crystal & case & theory & remark & result \\
\hline
amorphous Al$_2$O$_3$ with 7.2 OH/nm² & trimethylaluminium adsorbed on a full inhibitor layer of (dimethylamino)trimethylsilane (bound by SiMe3(NMe2) + H* → SiC3H9* + C2H7N; 2.7 per nm²), 1.11 nm² of surface per supercell & r²SCAN+rVV10 & one patch of a glass that a learned potential made; the slab has a lower form & shortest adsorbate–surface Al–O distance (Al of the adsorbate, O of the surface) 1.97 Å; height of the precursor Al atom above the topmost heavy atom of the undisturbed layer -1.0 Å; net Bader charge of the adsorbed molecule 0.04 e \\
SiOCH, modeled as methylated amorphous SiO$_2$ with 2.8 Si-CH$_3$ and 1.4 OH per nm² & triisobutylaluminium adsorbed, 1.45 nm² of surface per supercell & r²SCAN+rVV10 & crowded by its periodic images; one patch of a glass that a learned potential made; the slab may have a lower form & shortest adsorbate–surface Al–O distance (Al of the adsorbate, O of the surface) 2.02 Å; net Bader charge of the adsorbed molecule 0.04 e \\